DFT results

1. In3GaAlAs5 (indium gallium aluminum arsenide) [Imm2, #44]: r2SCAN average electron effective mass 0.04 m_e
2. As2SSe2 [C2/m, #12]: AK13 average electron effective mass 0.25 m_e
3. AgAlSiS4 [I-4]: r2SCAN average electron effective mass 0.61 m_e
4. AgHg2AlSe3S [Cm, #8]: r2SCAN average electron effective mass 0.08 m_e
5. In2Br5Cl [P1, #1]: r2SCAN+D4 average electron effective mass 0.43 m_e
6. In4AlN5 (indium aluminum nitride) [I-4m2, #119]: r2SCAN average electron effective mass 0.06 m_e
7. K2PI5 [I4mm]: LDA average electron effective mass 0.41 m_e
8. Li2Tl2STe2Se [C2, #5]: r2SCAN+D4 average electron effective mass 0.20 m_e
9. TlCdFBr2 [P2_1/m, #11]: TASK (remark: doubtful) average electron effective mass 0.66 m_e
10. AlGaSe5 (aluminum gallium selenide) [I-4, #82]: r2SCAN (remark: doubtful) average electron effective mass 0.64 m_e
11. YHgO6I [P312, #149]: rVV10 average electron effective mass 0.39 m_e
12. Ba2SrSb2 (barium strontium antimonide) [P-3m1, #164]: r2SCAN average electron effective mass 0.40 m_e